An In atom (neighbours O at 2.06, 2.07, 2.15, 2.27 and 2.36 Å; nearest metal Zn at 3.05 Å; 5.45 Å from the defect) at an O vacancy holding one H (charge 0; as H on metal; the missing O was bonded to 2 In, 1 Ga and 1 Zn; nearest metals In at 2.1 Å, Zn at 2.2 Å, In at 2.3 Å, Ga at 3.2 Å and Ga at 3.4 Å) in a-InGaZnO4 cooled at a rate of 270 × 10¹² K/s was studied in LAK on r²SCAN geometries (remark: not checked against measurements; a learned potential made the glass; it may ionize in a larger cell; the isotropic part lacks core polarization; this form is never the stable one in HSE06), where its isotropic ¹¹⁵In hyperfine coupling equals 86.0 MHz, its principal ¹¹⁵In hyperfine value (smallest in size) equals 84.0 MHz, its principal ¹¹⁵In hyperfine value (middle in size) equals 84.0 MHz and its principal ¹¹⁵In hyperfine value (largest in size) equals 88.0 MHz.